Simulation summary

formula  symmetry  system  method  remark  result
Hf1 N6 Nb1 Ti4  P4/mmm, no. 123  -  r2SCAN  -  mean density of states in a window of roughly ±0.4 eV centred on EF 0.409 states/eV per atom
Co1 Rh3  P63/mmc, no. 194  -  r2SCAN  -  mean density of states in a window of roughly ±0.4 eV centred on EF 0.972 states/eV per atom; spin polarisation in the vicinity of the Fermi level -14.41 %; maximum local spin moment 2.268 μ_B
Mg3Sc3CuGe2  P31m  -  HSE12  -  mean density of states in a window of roughly ±0.4 eV centred on EF 0.257 states/eV per atom
Zr3Ti3Au2  Pmm2  neutral Zr vacancy (site 2 of 2), 32-atom cell  HSE12s  -  mean density of states in a window of roughly ±0.4 eV centred on EF 0.725 states/eV per atom
skutterudite YRu4P12  -  Sb on the P site, 1 in 24  HISS  doubtful: the average over energy may be far from the value at the Fermi level itself, and can even change the other way  mean density of states in a window of roughly ±0.4 eV centred on EF 0.095 states/eV per atom
Ge2 Ni3 Ti1  P63/mmc, no. 194  Ta on the Ti site, 1 in 6  PBEsol  -  mean density of states in a window of roughly ±0.4 eV centred on EF 0.686 states/eV per atom
Ag1 Al5 Ga1  P4/mmm, no. 123  neutral interstitial Al, 28-atom cell  LAK  -  mean density of states in a window of roughly ±0.4 eV centred on EF 0.334 states/eV per atom
ordered Zr3In0.5Al0.5  P4/mmm, no. 123  -  BEEF-vdW  -  mean density of states in a window of roughly ±0.4 eV centred on EF 0.946 states/eV per atom
Mg5 Pt1 Zn4  P4/mmm, no. 123  neutral Pt on the Zn site (8-fold site), 40-atom cell  r²SCAN+SOC  -  mean density of states in a window of roughly ±0.4 eV centred on EF 0.292 states/eV per atom
L12 Ni3Fe  Pm-3m, no. 221  Re on the Ni site, 1 in 24  PBEsol  -  mean density of states in a window of roughly ±0.4 eV centred on EF 0.945 states/eV per atom; spin polarisation in the vicinity of the Fermi level -50.39 %; maximum local spin moment 2.861 μ_B
Te3 V2  R-3c, no. 167  neutral vacancy on the vanadium sublattice, 30-atom cell  r²SCAN+D3(BJ)-ATM  -  mean density of states in a window of roughly ±0.4 eV centred on EF 0.769 states/eV per atom; spin polarisation in the vicinity of the Fermi level 1.17 %; net μ_spin per cell 1.893 μ_B; maximum local spin moment 2.196 μ_B
Ir1 Ta1  I41/amd, no. 141  -  r2SCAN  -  mean density of states in a window of roughly ±0.4 eV centred on EF 0.520 states/eV per atom
Cu3 Ni4 Pd1  P2/c, no. 13  Zn on the Cu site (site 1 of 2), 1 in 12  PBEsol  -  mean density of states in a window of roughly ±0.4 eV centred on EF 1.229 states/eV per atom; spin polarisation in the vicinity of the Fermi level -39.27 %; net μ_spin per cell 6.922 μ_B; maximum local spin moment 0.463 μ_B
Ni5AuSn2  Ama2  -  PBEsol  -  mean density of states in a window of roughly ±0.4 eV centred on EF 0.682 states/eV per atom
B2 Ni7 Sc3  C2/m, no. 12  neutral vacancy on the Ni sublattice (12-fold site), 36-atom cell  PBEsol  -  mean density of states in a window of roughly ±0.4 eV centred on EF 0.598 states/eV per atom
Ir3 Ti1  P63/mmc, no. 194  Mo on the Ti site, 1 in 6  AM05  -  mean density of states in a window of roughly ±0.4 eV centred on EF 0.762 states/eV per atom